First-principles data

Compound & Symmetry & Case & experimental value & Method & Remark & Result \\
\hline
F6InMoZn & P312, #149 & neutral V(F) defect, 27-atom supercell & - & DFT (r2SCAN) & doubtful & calculated widest band gap in the vicinity of the Fermi level 1.340 eV \\
Al3CuNi2 & P4/mmm, #123 & (110) face, 8.2 Å slab & - & rev-vdW-DF2 & - & WF 4.86 eV \\
Al4CoCu5 & C2/m, #12 & - & - & hybrid DFT (HSE06) & - & N(E) within ~0.2 eV of E_F 0.220 states/eV per atom; spin polarization near the Fermi level -5.09 %; largest atomic spin magnetic moment 1.893 Bohr magnetons \\
Hf3NiSi3 & C2/m, #12 & Ge(Si) defect (next to 7 Hf, 1 Ni and 1 Si), site fraction 1/18 & - & SCAN+rVV10 & doubtful: it includes the strain energy of another functional's geometry & energy of substitution 0.22 eV \\
Al3Cu3Pt4 & P1, #1 & neutral V(Pt) defect (next to 3 Al, 5 Cu and 3 Pt), 30-atom supercell & - & DFT (LDA) & - & N(E) within ~0.4 eV of E_F 0.383 states/eV per atom \\
Cu4Pb7Sn & P-43m, #215 & - & - & DFT (r2SCAN) & - & energy relative to the composition-weighted average of CuSn2 and CuPb2 in their Fm-3m forms 3.698 meV per atom \\
Mg3S4Te2Zn3 & P3m1, #156 & - & - & DFT (r2SCAN) & - & lattice constant a 4.061 Å; lattice parameter c 20.30 Å \\
MnP-type GePt & Pnma, #62 & (110) face, 6.2 Å slab & bulk GePt (B31, Pnma): band gap = 0 eV (a metal, no gap) & DFT (r2SCAN) & - & calculated bandgap 0.00 eV \\